First-principles data

According to LAK on r2SCAN geometries, an O atom (bonded to 2 In, 1 Ga and 1 Zn at 1.97 to 2.27 Å) in amorphous 3:1:1 indium-gallium-zinc oxide (pristine, quenched model 1) (remark: such values missed their lab check; a learned potential made the glass) has a ¹⁷O NMR quadrupolar coupling parameter C_Q of 1.02 MHz.

At the B2GP-PLYP-D3(BJ)//ωB97X-D3(BJ) level, the gas-phase dissociative ionization e⁻ + Fe(chd)(CO)2 → Fe(chd)(CO) + CO⁺ + 2 e⁻ (chd: 1,3-cyclohexadiene) (remark: not checked against measurements; the double hybrid and the other functionals disagree; a ground state's spin is unsure) shows a 0 K thermochemical threshold energy of 16.29 eV.

At the DD-RSH-CAM level, Sn incorporated on the Hf sublattice in CdI2-type hafnium disulphide (remark: a charge may not be stable) shows a lower limit of the stable charge states of -2 e.

At the HSE06 level, Cu_W point defect in suspended monolayer 2H-WS2 (remark: such values missed their lab check) shows a transition level ε(2−/−) measured from the VBM of 2.52 eV, a transition level ε(2−/−) measured down from the CBM of -0.16 eV and a CTL (-1/-2) w.r.t. vacuum of -3.59 eV.

According to optB88-vdW//rev-vdW-DF2, the reaction Ti(CH3CH(CH3)O)2(NH)* → Ti(CH3CH(CH3)O)2* + NH* on N/Ti-terminated TiN(100) (remark: the same calculation in rev-vdW-DF2 missed its lab check) has an activation energy (Ea) relative to the adsorbed reactant state of 2.33 eV.

At the r2SCAN+rVV10 level, HfO2, polar orthorhombic phase (Pca21) ((111)-oriented film under 0% epitaxial (biaxial) strain, coherent switching in which polar and spacer layers interchange) (remark: not checked against measurements) shows a spontaneous polarisation along c, taken as half the switched charge of 53.9 μC/cm² and an out-of-plane component of the spontaneous polarization (Ps) of 31.5 μC/cm².

According to HISS, Pt incorporated on the Ga sublattice in CuAu-type In0.5Ga0.5As (total magnetic moment 1 μB for q = 0 and 0 μB for q = -1) has a ΔQ in the one-dimensional configuration coordinate diagram (0/-1) of 4.08 amu^½ Å and a maximum ionic displacement between the 0 and -1 charge states of 0.19 Å.

At the harmonic transition-state theory on RPBE//rev-vdW-DF2 level, the reaction AlH2(CH3)* → AlH(CH3)* + H* on Al/Co-terminated CoAl(110) shows a log10 of the forward rate coefficient in s⁻¹ at 200 °C of 13.0, a log10 of the forward rate coefficient in s⁻¹ at 300 °C of 13.1, a log10 of the forward rate coefficient in s⁻¹ at 400 °C of 13.1, a log10 kb (s⁻¹ per site, unit coverages) at 300 °C of 11.9 and a base-10 logarithm of the reactive sticking coefficient at 300 °C of 0.0.

According to transition-state theory on rev-vdW-DF2//r2SCAN+rVV10, the reaction C4H9S* + H2O → BuSH + OH* at a full inhibitor layer of butanethiol (bound by BuSH → C4H9S* + ½ H2; 6.1 per nm²) on bare Co(0001) surface (1.47 nm² supercell, gas pressure 10 Pa) (remark: r2SCAN+rVV10 missed its lab check on layers' densities and losses; a higher saddle may lie on the way) has a log10(r_net / s⁻¹) per site at 150 °C, competing reactions neglected of -18.6, a log10(r_net / s⁻¹) per site at 250 °C, competing reactions neglected of -13.7, a log10(r_net / s⁻¹) per site at 350 °C, competing reactions neglected of -10.5 and a log10(r_net / s⁻¹) per site at 450 °C, competing reactions neglected of -8.4.

At the r2SCAN level, Ca2Pd3Sb4 [I4/mmm] (at the r2SCAN equilibrium geometry) shows a specific Sharvin conductance, (001) plane of 0.126 ×10¹⁵ S/m², a specific Sharvin conductance, (100) plane of 0.431 ×10¹⁵ S/m², a specific Sharvin conductance, (110) plane of 0.469 ×10¹⁵ S/m², a specific Sharvin conductance, (101) plane of 0.430 ×10¹⁵ S/m² and a specific Sharvin conductance, (111) plane of 0.468 ×10¹⁵ S/m².

According to PBEsol on HSE06 geometries, Ti on Zr's site in monoclinic ZrO2 [P21/c] (charge +1, spin 1/2, about C1 symmetry, nucleus: Zr with 7 O at 2.04 to 2.26 Å, 2.26 Å from the atom with the most spin) (remark: a lower, rearranged state exists) has a ∫(ρ↑ − ρ↓) dV over the atom's Voronoi cell of -0.010 electrons.

At the r2SCAN ΔSCF on r2SCAN+rVV10 geometries level, a C atom (bonded to 3 H and Si; C-Si 1.84 Å) of intact adsorbed SiMe2(NMe2)2 on dried amorphous SiO2, with strained, exposed Si and 1.4 free OH per nm² (coverage 0.69 per nm²) (remark: its lab check passed, but had no case like this; one small patch, and a learned potential made the glass; the surface is metastable, as it has a lower form) shows a C 1s core ionization energy (relative to the vacuum level of the surface with no adsorbate, calibrated using one experimental peak) of 290.25 eV.

According to r2SCAN ΔSCF, an O-vacancy complex in diamond (carbon) (charge +2, atom: C with 3 C at 1.52 to 1.53 Å and 1 O at 1.56 Å, 1.6 Å from the defect) (remark: such values missed their lab check) has a C 1s core-level binding energy shift from the defect-free crystal of 3.25 eV, an initial-state contribution to the C 1s core-level shift relative to the perfect crystal of 3.30 eV and a ΔEB(C 1s) due to final-state effects (vs. the pristine host) of -0.05 eV.

According to r2SCAN, an O atom (bonded to 1 In and 2 Ga; 2.48 Å from the defect) at an O vacancy holding one H (charge -1; as H on metal; the missing O was bonded to 1 In, 1 Ga and 2 Zn; nearest metals Zn at 1.4 Å, Ga at 1.6 Å, Zn at 2.3 Å, In at 2.4 Å and Ga at 3.4 Å) in amorphous 1:3:2 indium-gallium-zinc oxide (remark: such values missed their lab check; a learned potential made the glass; it may ionize in a larger cell; metals trap two of the electrons, and in HSE06 such forms are almost never as stable as charge +1) has a ¹⁷O NMR quadrupolar coupling parameter C_Q of 4.74 MHz and a η (EFG) of 0.84.

At the ωB97M-V/SMD//B3LYP-D4 level, the aqueous cleavage of the Ge-O bond of Ge(OH)2F-OGe(OH)3 (a cluster model of GeO2) by HF with H3O⁺ (3 further explicit waters, etchant at 1 mol/L, its parts already together, associative path) (remark: this method missed its lab check) shows a gas-phase electronic contribution to the activation free energy at 25 °C of -43.6 kJ mol⁻¹, an implicit-solvent correction to the activation free energy at 25 °C of -5.8 kJ mol⁻¹, a zero-point correction to the Gibbs free energy barrier at 25 °C of 14.3 kJ mol⁻¹, a ΔH_therm contribution to ΔG‡(25 °C) of -2.7 kJ mol⁻¹ and an entropic contribution (−TΔS‡) to the Gibbs free energy of activation at 25 °C of 63.9 kJ mol⁻¹.

According to r2SCAN+rVV10//rev-vdW-DF2, MoO2(NH2)Cl2 on β-Mo2N(001) with both Mo and N atoms in the terminating layer (remark: the same calculation in rev-vdW-DF2 missed its lab check) has a formation energy (reference states: Mo(s), HCl(g), NH3(g), H2O(g), H2(g)) of -6.77 eV.

According to PBEsol, randomly placed Si vacancies in Hf2Si [I4/mcm] (6.2 per 100 lattice sites, or 19% of the Si sites) has a typical dNN(Si–Si) of 2.56 Å, a typical distance d(Si–Hf) to the closest Hf atom of 2.74 Å and a typical dNN(Hf–Hf) of 2.87 Å.

According to optB88-vdW//rev-vdW-DF2, Al(CH3)3* → Al(CH3)2* + CH3* on the Al/Sc-terminated Al3Sc(111) surface with 16.4 preadsorbed Al atoms/nm² (lateral cell area: 1.16 nm²) (remark: this method puts whole depositions too far uphill; the surface itself rearranges; an adsorbed state may be short-lived; the layer rearranges into a lower form than its reference) has a reaction energy relative to isolated adsorbed species, without coadsorbate interactions of -0.29 eV.

According to r2SCAN, regular network In-O bond near the interface of a-InGaZnO4 with an a-Al2O3 overlayer (2.0 Å into the amorphous InGaZnO4 from interface 1, total charge 0, reaction: In-O + H2O → In-OH + H-O) (remark: one path at one site in one model; the bonds that change differ from those named; not checked against measurements) has a forward reaction barrier of 0.26 eV, a back-reaction barrier, Eb,rev of 0.42 eV and a total-energy change from initial to final state of -0.16 eV.

At the RPBE//r2SCAN+rVV10 level, the reaction Al(HCOO)* + 2 F* → Al vacancy + AlF2(HCOO)(g) at a top Al atom (originally bonded to 5 F) on amorphous form of AlF3 (A = 1.39 nm² per surface cell) (remark: not checked against measurements; one site of one small amorphous model) shows a desorption energy (E_des) of the etch product of 2.39 eV.

At the r2SCAN+rVV10 level, the ligand transfer F* + Hhfac → hfac* + HF, which hands hfac to a top Mg atom (originally bonded to 5 F) on (110)-oriented MgF2 surface (A = 1.58 nm² per surface cell) (remark: not checked against measurements; the product has a lower form) shows an energy of reaction between the separated reactants and the separated products of 0.17 eV.

According to r2SCAN, a Zn atom (bonded to 5 O; 2.26 Å from the defect) at an O vacancy holding one H (charge -1; as H on metal; the missing O was bonded to 1 In, 1 Ga and 2 Zn; nearest metals Ga at 1.2 Å, Ga at 1.7 Å, Ga at 2.8 Å, Zn at 3.0 Å and In at 3.3 Å) in amorphous InGaZnO4 cooled from the melt at 3 K/ps (remark: not checked against measurements; a learned potential made the glass; it may ionize in a larger cell; metals trap two of the electrons, and in HSE06 such forms are almost never as stable as charge +1; without the cell's charged background, about 0.2 eV higher per unit of positive charge; with the core hole its sign may differ) has an initial-state Zn 1s core-level binding energy shift relative to the Zn average in the defect-free film of 0.09 eV and a ΔEB(Zn 1s, initial state) with respect to the same site in the defect-free cell of 0.15 eV.

At the ωB97X-D3(BJ) level, gaseous AlMeCl2⁻ (doublet, anion of: dichloro(methyl)aluminium) shows an Al-C internuclear distance of 1.991 Å, an aluminum–chlorine distance (centre to ligand) of 2.218 Å, a θ_C-Al-Cl of 108 deg and a Cl–Al–Cl angle of 107 deg.

At the optB88-vdW//rev-vdW-DF2 level, CH2C(C)CH2* + O* → CH2C(C)CH* + OH* on Ru(10-11) (remark: not checked against measurements) shows a reaction energy relative to isolated adsorbed species, without coadsorbate interactions of 0.53 eV.